Calculated properties

[DFT (r2SCAN)] monoclinic ordered VGe0.25Sn0.75 [Cm, #8]: average distance from the V site to its 4 nearest neighbors = 2.525 angstrom